Computed values

1. AlCl6Sc in R3, two-dimensional (2D) nanosheet, 2 layers: r2SCAN meta-GGA ionization potential 8.38 eV
2. Hf6VAs2 in P31m, Nb substituting for Hf (12-fold site), 1 in 18: OFR2 density of states within about 0.4 eV of the Fermi level 0.743 states/eV per atom
3. (101)-oriented HfSi2Ti2 surface in P4/mbm, 6.0 Å film: GGA-PBEsol work function 3.65 eV
4. ReSSe in I-4m2, Br_S, 1 in 8: r2SCAN meta-GGA net spin moment of the cell 1 μB, largest spin moment on one atom 0.306 μB
5. Pb4Cd2Se5Te in P-3m1: PET-OMAD-S (machine-learned potential) lowest optical phonon at the zone centre (negative if imaginary) 25.42 cm⁻¹
6. (110)-oriented CsS3Sn surface in P-1, 7.2 Å film: HSE06 hybrid DFT ionization potential 5.68 eV
7. CuPt2Si2Sr in P-3m1, Pb_Si, 1 in 8: MACE-MPA-0 (machine-learned potential) substitution energy 1.26 eV
8. CNbTa in P3m1, vanadium on the Nb site, 25% V: optB88-vdW density of states within about 0.4 eV of the Fermi level 0.416 states/eV per atom
9. ordered LaZn2Sn0.5Ge1.5 in P-4m2, neutral Sn_Ge (4-fold site), 30-atom cell, from the pure elements: PET-MAD-S 1.6 (machine-learned potential) defect formation energy 0.15 eV
10. (100)-oriented Ag2SrTe2 surface in I4/mmm, 6.3 Å film: HISS (remark: doubtful: it includes the strain energy of another functional's geometry) surface energy 0.75 J/m²
11. ordered SnPtS0.5Se3.5 in Cm, two-dimensional (2D) nanosheet, 2 layers: r²SCAN+rVV10 hole mass (harmonic mean over directions) 0.432 m_e
12. (001)-oriented AsCrTe surface in P2_13, 9.4 Å film: HISS net moment 1.00 μB per atom
13. Ni3C in R-3c: PET-OMat-S (machine-learned potential) energy of formation 0.03 eV per atom [measured: Ni3C (hexagonal, R-3c): formation enthalpy 36 kJ/mol, or 0.0933 eV/atom (298 K)]
14. GaAl4As5 in I-4m2, (100) surface, 8.0 Å film: r²SCAN+D4 ionization potential 5.55 eV
15. AlAu2LaZn in I-4m2: GGA-PBEsol (remark: without LO-TO splitting) top optical phonon 254 cm⁻¹
16. HfScSn, slab cut parallel to the (100) plane, about 8 Å thick ({110} on the underlying tetragonal axes): DFT-LDA density of states within about 0.2 eV of the Fermi level 0.991 states/eV per atom
17. (010)-oriented Bi2Ca2Cd surface in Cmc2_1, 17.5 Å film: GGA-PBEsol electron affinity 2.93 eV
18. Al18Ni3TaTi2 in C2: EAM (force field) bulk modulus 77 GPa
19. LaPt5Sb in P-1: optPBE-vdW density of states within about 0.4 eV of the Fermi level 0.544 states/eV per atom
20. AuMg3 in P31m: r2SCAN meta-GGA density of states within about 0.4 eV of the Fermi level 0.270 states/eV per atom
21. (110)-oriented PS3Tl surface in Immm, 20.5 Å film: GGA-PBEsol surface energy 0.07 J/m²
22. NbWS3Te in Pm, neutral Nb vacancy, 36-atom cell, from the pure elements: r2SCAN meta-GGA (remark: doubtful: it includes the strain energy of another functional's geometry) defect formation energy 5.99 eV
23. Hf2ZrNbN4 in Pmm2: r2SCAN meta-GGA lattice constant a 3.192 Å, lattice constant b 4.513 Å, lattice constant c 6.405 Å
24. C2SiTi2W in P6_3/mmc: PBEsol+DMFT largest lasting moment of a d shell in the paramagnet 0.090 μB, largest instantaneous moment of a d shell 1.560 μB
25. (11-20)-oriented ordered Cd0.8Zn0.2Se surface in R3m, 4.2 Å film: r2SCAN meta-GGA calculated band gap 2.37 eV
26. C3Nb5W in P3m1, Mo_W, 1 in 4: r²SCAN+rVV10 substitution energy -0.12 eV
27. AuLiP2 in C2/m: GGA-PBEsol lowest optical phonon at the zone centre (negative if imaginary) 97.48 cm⁻¹
28. HfTiBr6 in P-31m, Se substituting for Br, 5.56% Se: r²SCAN+D3(BJ) (remark: doubtful) density of states within about 0.4 eV of the Fermi level 0.255 states/eV per atom, spin polarisation near the Fermi level 44.00 %
29. Ag6Au2Mn in P-1: HISS density of states within about 0.4 eV of the Fermi level 0.228 states/eV per atom, spin polarisation near the Fermi level -5.60 %, largest spin moment on one atom 4.625 μB
30. (100)-oriented ordered CdSe0.4Te0.6 surface in Imm2, 4.5 Å film: HSE06 hybrid DFT calculated band gap 2.74 eV [measured: bulk CdSe0.4Te0.6 (alloy): band gap 1.32 eV (minimum of gap versus composition)]
31. BrHHfS in R3m: DD-RSH-CAM calculated band gap 3.35 eV
32. MgRu6V5 in Immm: MACE-MPA-0 (machine-learned potential) shear modulus (Hill average) 98.45 GPa, Young's modulus (Hill average) 258.4 GPa, Poisson's ratio (Hill average) 0.313, longitudinal speed of sound in a polycrystal 6.355 km/s, transverse speed of sound in a polycrystal 3.318 km/s, elastic Debye temperature 461.9 K